Calculated properties

Compound	Case	Functional	Remark	Result
hydrogen diffusion along the CSL heterointerface of Mo(110) and Ti(0001)	15:14 coincidence cell, rotation angle 0.4°, Ti strained by 1.4% and -0.6%	DFT (PBEsol)	the same calculation in r2SCAN missed its lab check; an idealized interface; the defect probably lies lower away from the interface; a lower structure of the clean boundary exists	Em(H_i) along [-111] 0.46 eV; Em(H_i) along [1-12] 0.28 eV
H diffusion in bulk fcc Au	-	DFT (r2SCAN)	this method missed its lab check	ΔEm, H interstitial 0.17 eV